Computed values

rev-vdW-DF2 predicts that cyclo[CH(SiI3)CHCHCHCH] adsorbed on Si-terminated Mo3Si(110) (remark: this method missed its lab check) has an adsorbate binding energy (negative = attractive) of -2.36 eV and an E_form using HI, SiH4, CH4 and H2 gases as references of 1.45 eV.